Calculations on an erbium arsenide/gallium arsenide (001) stack with r2SCAN meta-GGA yield an interface energy of 0.875 J/m2.

Calculations on HfTaRe₂ [#225] with r2SCAN meta-GGA yield a magnetic moment per atom of 0.00 μ_B/atom.

With r²SCAN+rVV10 with HSE06 band edges, we obtain for aluminum(110) on top of bismuth metasilicate (100) (remark: this method failed a lab check: a barrier's change between two metals on one substrate) a barrier height ΦBn of 0.682 eV and a barrier height ΦBp of 3.06 eV.

With r²SCAN+rVV10 with HSE06 band edges, we obtain for Fm-3m CdF2(110) on P21/c Ba2TiO4(10-1) a valence band step from Ba₂TiO₄ to CdF₂ of -3.25 eV and a conduction band step from Ba₂TiO₄ to CdF₂ of -3.79 eV.

With HSE06 + spin-orbit coupling, we obtain for GaAs/GaAs0.4375P0.5625 on GaAs(001) a conduction band step from GaAs to GaAs₀.₄₃₇₅P₀.₅₆₂₅ of 0.254 eV, a valence band step from GaAs₀.₄₃₇₅P₀.₅₆₂₅ to GaAs of 0.152 eV, a theoretical energy gap of GaAs of 1.30 eV and a theoretical energy gap of GaAs₀.₄₃₇₅P₀.₅₆₂₅ of 1.71 eV.

Calculations on Fm-3m Ag(100) on P4mm PbTiO3(100) with r²SCAN+rVV10 with HSE06 band edges (remark: this method failed a lab check: a barrier's change between two metals on one substrate) yield a barrier height ΦBn of 0.433 eV and a barrier height ΦBp of 2.42 eV.

Calculations on the In₀.₂₅Al₀.₄₃₇₅Ga₀.₃₁₂₅As–In₀.₆₂₅Al₀.₃₁₂₅Ga₀.₀₆₂₅As heterointerface, (001) orientation, at the in-plane lattice constant of InP with HSE06 + spin-orbit coupling yield a conduction band step from In₀.₂₅Al₀.₄₃₇₅Ga₀.₃₁₂₅As to In₀.₆₂₅Al₀.₃₁₂₅Ga₀.₀₆₂₅As of -0.248 eV, a valence band step from In₀.₆₂₅Al₀.₃₁₂₅Ga₀.₀₆₂₅As to In₀.₂₅Al₀.₄₃₇₅Ga₀.₃₁₂₅As of -0.0203 eV, a theoretical energy gap of In₀.₂₅Al₀.₄₃₇₅Ga₀.₃₁₂₅As of 1.30 eV and a theoretical energy gap of In₀.₆₂₅Al₀.₃₁₂₅Ga₀.₀₆₂₅As of 1.03 eV.

With r²SCAN+rVV10 with HSE06 band edges, we obtain for yttrium fluoride (101) grown on cadmium chloride (0001) a valence band step from CdCl₂ to YF₃ of -1.87 eV and a conduction band step from CdCl₂ to YF₃ of 3.58 eV.

With r²SCAN+rVV10 with HSE06 band edges, we obtain for SrCu₂O₂(100) grown on 4H silicon carbide (112̄0) a valence band step from SiC to SrCu₂O₂ of -0.831 eV and a conduction band step from SiC to SrCu₂O₂ of -0.880 eV.

With r²SCAN+rVV10 with HSE06 band edges, we obtain for Ag₂BaS₂(101̄1) grown on La₃TaO₇(110) a valence band step from La₃TaO₇ to Ag₂BaS₂ of 1.43 eV and a conduction band step from La₃TaO₇ to Ag₂BaS₂ of -1.51 eV.

Calculations on TbAl₂Ge₂ [#164] with r2SCAN meta-GGA yield a bulk modulus of 79 GPa.

With r²SCAN+rVV10 with HSE06 band edges, we obtain for diplatinum silicide (101) on top of Ba₂ZnBi₂(110) (remark: this method failed a lab check: a barrier's change between two metals on one substrate) a barrier height ΦBn of 0.199 eV and a barrier height ΦBp of -0.167 eV.

Calculations on the In₀.₀₆₂₅Al₀.₃₁₂₅Ga₀.₆₂₅Sb–aluminum antimonide heterointerface, (110) orientation, at the in-plane lattice constant of GaSb with HSE06 + spin-orbit coupling yield a conduction band step from In₀.₀₆₂₅Al₀.₃₁₂₅Ga₀.₆₂₅Sb to AlSb of 0.164 eV, a valence band step from AlSb to In₀.₀₆₂₅Al₀.₃₁₂₅Ga₀.₆₂₅Sb of 0.323 eV, a theoretical energy gap of In₀.₀₆₂₅Al₀.₃₁₂₅Ga₀.₆₂₅Sb of 0.946 eV and a theoretical energy gap of AlSb of 1.43 eV.

Calculations on R-3m Bi(0001) on I-42d MgGeP2(110) with r²SCAN+rVV10 yield a minimum distance across the interface d_min of 2.89 Å and an interface dipole potential of -0.445 eV.

With r²SCAN+rVV10, we obtain for YOI on BiITe a binding energy Eb of 10.6 meV/Å², a vdW gap width of 3.82 Å and an interface dipole energy of -0.0792 eV.

With r²SCAN+rVV10, we obtain for chromium tetraboride (100) deposited on dirhodium phosphide (100), lattice match 3 a work per unit area to separate the interface into two free surfaces of 5.46 J/m2, a minimum distance across the interface d_min of 2.11 Å and a contact potential difference Φ(CrB₄) − Φ(Rh₂P) of 0.989 eV.